transition-state theory on r²SCAN+rVV10 run on amorphous WO3 with 4.1 OH per nm² (a model of tungsten's native oxide), carrying the product of MoO2(acac)2 → MoO2(acac)* + acac*, reaction MoO2(acac)* + H2 → (MoO2(acac)·H2)* (with its H-H bond parted), 1.46 nm² cell, gas at 10 Pa (remark: not checked against measurements; a spin crossing wasn't calculated; one patch of a glass that a learned potential made; other bonds change too; the path was followed in a higher electronic state; the precursor's own reaction is doubtful; with estimated vibrations) finished: log10 of the net rate per site in s⁻¹, ignoring competing reactions (150 °C) = -16.7, log10 of the net rate per site in s⁻¹, ignoring competing reactions (250 °C) = -13.0, log10 of the net rate per site in s⁻¹, ignoring competing reactions (350 °C) = -10.5, log10 of the net rate per site in s⁻¹, ignoring competing reactions (450 °C) = -9.1
transition-state theory on rev-vdW-DF2//r²SCAN+rVV10 run on Cu (111), bare, reaction [C6H6N]* + TiBr4 → Br* + [C6H6N]TiBr3 at a full inhibitor layer of aniline (bound by aniline → C6H6N* + ½ H2; 5.4 per nm²), 1.48 nm² cell, gas at 10 Pa (remark: not checked against measurements; a lower path may exist; from a constrained structure, not a true saddle; the final products' energy is unknown; with estimated vibrations) finished: log10 of the net rate per site in s⁻¹, ignoring competing reactions (250 °C) = -56.0, log10 of the net rate per site in s⁻¹, ignoring competing reactions (400 °C) = -43.6, log10 of the net rate per site in s⁻¹, ignoring competing reactions (550 °C) = -35.7
transition-state theory on rev-vdW-DF2//r²SCAN+rVV10 run on hydroxylated monoclinic HfO2(-111) surface with 2.3 terminal and 2.3 bridging OH groups per nm², reaction O-H* + HfCl4 → O-HfCl3* + HCl at a full inhibitor layer of (dimethylamino)trimethylsilane (bound by SiMe3(NMe2) + H* → SiC3H9* + C2H7N; 3.1 per nm²), 1.31 nm² cell, gas at 10 Pa (remark: not checked against measurements; a higher saddle may lie on the way; an unconfirmed saddle; other bonds change too; with estimated vibrations) finished: log10 of the net rate per site in s⁻¹, ignoring competing reactions (150 °C) = -35.4, log10 of the net rate per site in s⁻¹, ignoring competing reactions (250 °C) = -28.9, log10 of the net rate per site in s⁻¹, ignoring competing reactions (350 °C) = -24.5
transition-state theory on HSE06-D3(BJ)//r²SCAN+rVV10 run on Si(100)-(2×1), with one H on each dimer atom, carrying the product of Si-H* + Ru(C6H6)(chd) → Si-Ru(C6H6)(chd·H)*, reaction Ru(C6H6)(chd·H)* + H2 → Ru(chd·H)(H2)* + C6H6 (with the co-reactant's H-H bond parted), 1.18 nm² cell, gas at 10 Pa (remark: not checked against measurements; a higher saddle may lie on the way; a lower path may exist; with estimated vibrations) finished: log10 of the net rate per site in s⁻¹, ignoring competing reactions (150 °C) = -7.4, log10 of the net rate per site in s⁻¹, ignoring competing reactions (250 °C) = -5.2, log10 of the net rate per site in s⁻¹, ignoring competing reactions (350 °C) = -3.7, log10 of the net rate per site in s⁻¹, ignoring competing reactions (450 °C) = -2.6
transition-state theory on rev-vdW-DF2//r²SCAN+rVV10 run on Ru (0001), bare, reaction Ru(acac)3 → C15H20O6Ru* + H* (by C-H scission; Ru(acac)3 = tris(acetylacetonato)ruthenium) at a full inhibitor layer of bis(dimethylamino)dimethylsilane (bound by SiMe2(NMe2)2 → SiC6H17N2* + ½ H2; 1.9 per nm²), less one molecule per cell,, 1.57 nm² cell, gas at 10 Pa (remark: not checked against measurements; from a constrained structure, not a true saddle; the top may be a constrained point on the way into the layer; with estimated vibrations) finished: log10 of the net rate per site in s⁻¹, ignoring competing reactions (150 °C) = -2.7, log10 of the net rate per site in s⁻¹, ignoring competing reactions (250 °C) = -2.9, log10 of the net rate per site in s⁻¹, ignoring competing reactions (350 °C) = -3.0
transition-state theory on HSE06-D3(BJ)//r²SCAN+rVV10 run on methylated amorphous SiO2 (a model of SiOCH), with 2.8 Si-CH3 and 1.4 OH per nm², carrying the product of O-H* + Mo(cht)(CO)3 → O-Mo(CO)3(cht·H)*, reaction Mo(CO)3(cht·H)* + H2 → MoH(CO)3(cht·H)* + H* (with that H on an atom that held the fragment), 1.45 nm² cell, gas at 10 Pa (remark: not checked against measurements; a by-product's leaving isn't counted; a higher saddle may lie on the way; a product has no bond to the surface, and might desorb; one patch of a glass that a learned potential made; other bonds change too; the precursor's own reaction is doubtful; the product can fall back, so it assumes a further step that takes 1 s; the slab may have a lower form; with estimated vibrations) finished: log10 of the net rate per site in s⁻¹, ignoring competing reactions (150 °C) = -12.7, log10 of the net rate per site in s⁻¹, ignoring competing reactions (250 °C) = -12.6, log10 of the net rate per site in s⁻¹, ignoring competing reactions (350 °C) = -12.5, log10 of the net rate per site in s⁻¹, ignoring competing reactions (450 °C) = -12.4
transition-state theory on HSE06-D3(BJ)//r²SCAN+rVV10 run on β-Si3N4(0001) with 6.0 Cl and 6.0 NH per nm², reaction N-H* + RuO4 → N-RuO3(OH)*, 1.50 nm² cell, gas at 10 Pa (remark: r2SCAN+rVV10 missed its lab check on sticking probabilities; the product can fall back, so it assumes a further step that takes 1 s; with estimated vibrations) finished: log10 of the net rate per site in s⁻¹, ignoring competing reactions (150 °C) = -47.8, log10 of the net rate per site in s⁻¹, ignoring competing reactions (250 °C) = -41.0, log10 of the net rate per site in s⁻¹, ignoring competing reactions (350 °C) = -36.3, log10 of the net rate per site in s⁻¹, ignoring competing reactions (450 °C) = -32.9
transition-state theory on rev-vdW-DF2//r²SCAN+rVV10 run on bare W(110), reaction Si2Cl6 → Si(SiCl3)Cl2* + Cl* at a full inhibitor layer of aniline (bound by aniline → C6H6N* + ½ H2; 2.7 per nm²), less one molecule per cell,, 1.48 nm² cell, gas at 10 Pa (remark: not checked against measurements; other bonds change too; with estimated vibrations) finished: log10 of the net rate per site in s⁻¹, ignoring competing reactions (250 °C) = 4.1, log10 of the net rate per site in s⁻¹, ignoring competing reactions (400 °C) = 4.1, log10 of the net rate per site in s⁻¹, ignoring competing reactions (550 °C) = 3.5
transition-state theory on r²SCAN+rVV10 run on Pt (111), bare, reaction Ru(tmm)(CO)3 → C7H5O3Ru* + H* (by C-H scission; Ru(tmm)(CO)3 = tricarbonyl(trimethylenemethane)ruthenium) at a full inhibitor layer of 3-hexyne (bound by hexyne → C6H9* + ½ H2; 3.0 per nm²), less one molecule per cell,, 1.67 nm² cell, gas at 10 Pa (remark: not checked against measurements; assumes that the H is carried off; with estimated vibrations) finished: log10 of the net rate per site in s⁻¹, ignoring competing reactions (150 °C) = 1.0, log10 of the net rate per site in s⁻¹, ignoring competing reactions (250 °C) = 0.5, log10 of the net rate per site in s⁻¹, ignoring competing reactions (350 °C) = 0.1
transition-state theory on r²SCAN+rVV10 run on wurtzite CoO(0001) with 5.7 bridging OH per nm² (a model of cobalt's native oxide), reaction SiMe2(NMe2)2 → SiMe2(NMe2)* + NMe2* (SiMe2(NMe2)2 = bis(dimethylamino)dimethylsilane), 1.40 nm² cell, gas at 10 Pa (remark: this method missed its lab check on sticking probabilities; includes a rearrangement of the surface; the product can fall back, so it assumes a further step that takes 1 s) finished: log10 of the net rate per site in s⁻¹, ignoring competing reactions (150 °C) = -0.6, log10 of the net rate per site in s⁻¹, ignoring competing reactions (250 °C) = -1.8, log10 of the net rate per site in s⁻¹, ignoring competing reactions (350 °C) = -3.8, log10 of the net rate per site in s⁻¹, ignoring competing reactions (450 °C) = -5.2
transition-state theory on r²SCAN+rVV10 run on NiAl (110), bare, reaction Hf(NMe2)4 → C8H23HfN4* + H* (by C-H scission; Hf(NMe2)4 = tetrakis(dimethylamido)hafnium) at a full inhibitor layer of butanethiol (bound by BuSH → C4H9S* + ½ H2; 6.5 per nm²), less one molecule per cell,, 0.92 nm² cell, gas at 10 Pa (remark: not checked against measurements; a lower path may exist; a surface atom is drawn up, over an unknown barrier; from a constrained structure, not a true saddle; the final products' energy is unknown; the reference layer relaxed to a lower form; with estimated vibrations) finished: log10 of the net rate per site in s⁻¹, ignoring competing reactions (150 °C) = -53.1, log10 of the net rate per site in s⁻¹, ignoring competing reactions (250 °C) = -44.3, log10 of the net rate per site in s⁻¹, ignoring competing reactions (350 °C) = -38.2
transition-state theory on rev-vdW-DF2//r²SCAN+rVV10 run on bare TiN(100), reaction [C4H10O3P]* + Mo(CO)6 → [C4H10O3P]Mo(CO)5* + CO at a full inhibitor layer of butylphosphonic acid (bound by BuPO3H2 → PC4H10O3* + ½ H2; 5.6 per nm²), 1.78 nm² cell, gas at 10 Pa (remark: not checked against measurements; from a constrained structure, not a true saddle; the final products' energy is unknown; with estimated vibrations) finished: log10 of the net rate per site in s⁻¹, ignoring competing reactions (150 °C) = -90.3, log10 of the net rate per site in s⁻¹, ignoring competing reactions (250 °C) = -73.4, log10 of the net rate per site in s⁻¹, ignoring competing reactions (350 °C) = -61.9
transition-state theory on r²SCAN+rVV10 run on Rh (111), bare, reaction [C6H6N]* + MoO2Cl2 → Cl* + [C6H6N]MoO2Cl at a full inhibitor layer of aniline (bound by aniline → C6H6N* + ½ H2; 3.0 per nm²), 0.99 nm² cell, gas at 10 Pa (remark: not checked against measurements; an unconfirmed saddle; r2SCAN+rVV10's magnetism here may be an artefact; the separated products may be too high; with estimated vibrations) finished: log10 of the net rate per site in s⁻¹, ignoring competing reactions (250 °C) = -0.7, log10 of the net rate per site in s⁻¹, ignoring competing reactions (400 °C) = -0.6, log10 of the net rate per site in s⁻¹, ignoring competing reactions (550 °C) = -0.4
transition-state theory on r²SCAN+rVV10 run on bare cubic TaN(100), distorted, reaction EtOH → OEt* + H* (by O-H scission, with the H going to the surface's N; EtOH = ethanol), 1.54 nm² cell, gas at 10 Pa (remark: this method missed its lab check on sticking probabilities; a structure isn't fully relaxed; the ideal slab's distortion is peculiar to this cell; the product can fall back, so it assumes a further step that takes 1 s) finished: log10 of the net rate per site in s⁻¹, ignoring competing reactions (150 °C) = 4.6, log10 of the net rate per site in s⁻¹, ignoring competing reactions (250 °C) = 4.5, log10 of the net rate per site in s⁻¹, ignoring competing reactions (350 °C) = 2.3, log10 of the net rate per site in s⁻¹, ignoring competing reactions (450 °C) = 0.2
transition-state theory on optB88-vdW//r²SCAN+rVV10 run on amorphous Al2O3 with 7.2 OH per nm², reaction O-H* + MoO2(acac)2 → O-MoO2(acac)* + Hacac (MoO2(acac)2 = bis(acetylacetonato)dioxomolybdenum) at a full inhibitor layer of (dimethylamino)trimethylsilane (bound by SiMe3(NMe2) + H* → SiC3H9* + C2H7N; 2.7 per nm²), less one molecule per cell,, 1.11 nm² cell, gas at 10 Pa (remark: not checked against measurements; crowded by its periodic images; one patch of a glass that a learned potential made; the slab has a lower form; with estimated vibrations) finished: log10 of the net rate per site in s⁻¹, ignoring competing reactions (150 °C) = 1.5, log10 of the net rate per site in s⁻¹, ignoring competing reactions (250 °C) = 3.5, log10 of the net rate per site in s⁻¹, ignoring competing reactions (350 °C) = 2.9
transition-state theory on rev-vdW-DF2//r²SCAN+rVV10 run on H/4H-SiC(0001) (one H on every first-layer Si), reaction Si-H* + Ru(PhEt)(Et-chd) → Si-Ru(PhEt)(Et-chd·H)* (Ru(PhEt)(Et-chd) = (1-ethyl-1,4-cyclohexadiene)(ethylbenzene)ruthenium), 0.98 nm² cell, gas at 10 Pa (remark: this method missed its lab check on sticking probabilities; a lower path may exist; crowded by its periodic images; its electronic state is in doubt; on the hexagonally stacked one of this polytype's two terraces; the path was followed in a higher electronic state; the product can fall back, so it assumes a further step that takes 1 s; the saddle may be that of another motion; with estimated vibrations) finished: log10 of the net rate per site in s⁻¹, ignoring competing reactions (150 °C) = -28.8, log10 of the net rate per site in s⁻¹, ignoring competing reactions (250 °C) = -23.4, log10 of the net rate per site in s⁻¹, ignoring competing reactions (350 °C) = -19.6, log10 of the net rate per site in s⁻¹, ignoring competing reactions (450 °C) = -17.7
transition-state theory on optB88-vdW//r²SCAN+rVV10 run on disordered RuO2 layer on Ru(0001), with 3.8 OH per nm² (a model of ruthenium's native oxide), carrying the product of O-H* + MoO2Br2 → O-MoO2Br* + HBr, reaction MoO2Br* + H2 → MoHOBr(OH)*, 1.57 nm² cell, gas at 10 Pa (remark: not checked against measurements; its electronic state is in doubt; one patch of a glass that a learned potential made; the product can fall back, so it assumes a further step that takes 1 s; with estimated vibrations) finished: log10 of the net rate per site in s⁻¹, ignoring competing reactions (150 °C) = -16.2, log10 of the net rate per site in s⁻¹, ignoring competing reactions (250 °C) = -15.4, log10 of the net rate per site in s⁻¹, ignoring competing reactions (350 °C) = -14.8, log10 of the net rate per site in s⁻¹, ignoring competing reactions (450 °C) = -14.4
transition-state theory on optB88-vdW//r²SCAN+rVV10 run on bare Co(0001), reaction [C4H9O3P]H* + Hf(NMe2)4 → [C4H9O3P]Hf(NMe2)3* + HNMe2 (Hf(NMe2)4 = tetrakis(dimethylamido)hafnium) at a full inhibitor layer of butylphosphonic acid (bound by BuPO3H2 → PC4H10O3* + ½ H2; 5.4 per nm²), 1.47 nm² cell, gas at 10 Pa (remark: not checked against measurements; a structure isn't fully relaxed; from a constrained structure, not a true saddle; the final products' energy is unknown; with estimated vibrations) finished: log10 of the net rate per site in s⁻¹, ignoring competing reactions (150 °C) = -52.1, log10 of the net rate per site in s⁻¹, ignoring competing reactions (250 °C) = -43.2, log10 of the net rate per site in s⁻¹, ignoring competing reactions (350 °C) = -37.1
transition-state theory on optB88-vdW//r²SCAN+rVV10 run on (0001)-oriented wurtzite ZnO with a hydroxyl-terminated surface carrying 5.6 bridged OH groups/nm², reaction Hf(NMe2)4 → Hf(NMe2)3* + NMe2* (Hf(NMe2)4 = tetrakis(dimethylamido)hafnium) at a full inhibitor layer of (dimethylamino)trimethylsilane (bound by SiMe3(NMe2) + H* → SiC3H9* + C2H7N; 2.8 per nm²), 1.44 nm² cell, gas at 10 Pa (remark: not checked against measurements; an unconfirmed saddle; in the adsorbed product the ligand only bridges to the surface; the polar slab has an unscreened field; the product can fall back, so it assumes a further step that takes 1 s; with estimated vibrations) finished: log10 of the net rate per site in s⁻¹, ignoring competing reactions (150 °C) = -31.8, log10 of the net rate per site in s⁻¹, ignoring competing reactions (250 °C) = -29.6, log10 of the net rate per site in s⁻¹, ignoring competing reactions (350 °C) = -28.2